[r²SCAN] monoclinic Pb2 S1 Se2 Sn2 Te1 [Cm], +1% biaxial strain in the (001) plane: strain energy = 1.370 meV per atom, mean in-plane normal stress in the tension-positive convention = 0.253 GPa